Calculated properties

Q: What does r2SCAN+U+rVV10 shifted to the HSE06 gap give for Rb₂Cu₂NiCl₆ (P1̄)?
A: The principal refractive index at 589 nm (15° from b) is 1.79, the principal refractive index at 589 nm (axis inclined 44° to c) is 1.79 and the refractive index (589 nm, nearly ⊥ bc plane) is 1.88.

Task: estimate the r2SCAN result for Sc2Pd8Si (Immm).
Answer: reflectance at 450 nm 53 %, reflectance at 550 nm 51 %, reflectance at 633 nm 52 % and reflectance at 650 nm 52 %

Task: estimate the r2SCAN result for Sc₂RuSi₂ (C2/m).
Answer: V_zz at the Ru nucleus 4.41 ×10²¹ V/m², Ru-site field-gradient asymmetry parameter 0.68, magnitude of the Ru quadrupole coupling constant 49.0 MHz and highest nuclear quadrupole resonance frequency of ruthenium 13.7 MHz

Q: What does r2SCAN+rVV10 give for C₁₆H₉ClO₄ (P1̄)?
A: The V_zz at the Cl nucleus is 34.2 ×10²¹ V/m², the Cl-site field-gradient asymmetry parameter is 0.12, the magnitude of the Cl quadrupole coupling constant is 67.6 MHz and the highest nuclear quadrupole resonance frequency of chlorine is 33.9 MHz.